Hf2Ti2AlN3 (space group P-3m1), +1.5% biaxial strain in the (0001) plane / PET-MAD-S 1.6 (machine-learned potential) / cell volume per atom 12.7 A^3/atom